isolated manganese adatom on the (111) surface of iridium subjected to 3% tensile biaxial strain by RPBE (remark: not checked against measurements) -> hopping diffusion barrier in the easiest direction 0.222 eV
isolated Pd adatom on the bare AlN(10-10) surface by HSE06//r2SCAN+rVV10 (remark: the same calculation in r2SCAN+rVV10 missed its lab check on barriers) -> hopping diffusion barrier in the easiest direction 0.518 eV, hopping diffusion barrier in the second easiest direction 0.781 eV
isolated Mg adatom on the bare NiAl(110) surface by rev-vdW-DF2 (remark: the same calculation in r2SCAN+rVV10 missed its lab check on barriers) -> hopping diffusion barrier in the easiest direction 0.250 eV, hopping diffusion barrier in the second easiest direction 0.506 eV
Y monomer on Pt(100) by RPBE (remark: the same calculation in r2SCAN+rVV10 missed its lab check on barriers) -> hopping diffusion barrier in the easiest direction 0.824 eV, barrier for exchange with a surface atom 0.694 eV
single W adatom on the Cu(111) surface whose outermost layer is one-quarter Pb by RPBE (remark: not checked against measurements; the adatom is metastable, as it's lower once it enters or rearranges the surface; functionals disagree on its spin; the added element's arrangement is assumed) -> hopping diffusion barrier in the easiest direction 0.773 eV, barrier for exchange with a surface atom 0.888 eV
single Co adatom on the Al(111) surface whose outermost layer is one-quarter Mg by RPBE (remark: not checked against measurements; the adatom is metastable, as it's lower once it enters or rearranges the surface; functionals disagree on its spin; the added element's arrangement is assumed) -> hopping diffusion barrier in the easiest direction 0.917 eV, barrier for exchange with a surface atom 0.013 eV
a single S adatom on W(211) by DFT-PBEsol (remark: the same calculation in r2SCAN+rVV10 missed its lab check on barriers) -> hopping diffusion barrier in the easiest direction 0.263 eV, hopping diffusion barrier in the second easiest direction 0.376 eV
a single Mn adatom on Si(111), with one F on each top Si atom by rev-vdW-DF2 (remark: the same calculation in r2SCAN+rVV10 missed its lab check on barriers; functionals disagree on its spin; an idealized termination) -> hopping diffusion barrier in the easiest direction 0.165 eV
single Ir adatom supported on a MoSe2 monolayer sheet by r2SCAN+rVV10 (remark: this method missed its lab check on barriers) -> hopping diffusion barrier in the easiest direction 1.179 eV